According to DFT (PBEsol), Ta2C (P63mc) has a formation energy of -0.62 eV per atom. As measured, Ta2C (P-3m1) has a formation enthalpy of -51 kcal/mol (298 K). According to HSE06 hybrid DFT, Ba3BiBO3 (P63/mmc) has a formation energy of -2.38 eV per atom. At the DFT (PBEsol) level, CaSc2O4 (Fd-3m) shows a formation energy of -3.47 eV per atom. At the r2SCAN meta-GGA level, LiAgMgZn3Al2O8 (P2) shows a formation energy of -2.20 eV per atom.